{"formula": "Ni5Cu", "sg": "P-6m2", "case": "(11-20) surface, 4.9-Å-thick slab", "xc": "HSE", "remark": "doubtful: the cells may be in different spin or electronic states, so their differences needn't come from the stated change", "net moment [μB per atom]": 0.7}